With r2SCAN meta-GGA, we obtain for Sc4Pt3Ga (space group Im-3m) a ρ of 9.68 g/cm3, a ΔE vs. competing phases of 32 meV/atom, a cohesive energy (E_coh) of 5.65 eV per atom and a total DOS at the Fermi energy of 0.48 per eV per atom.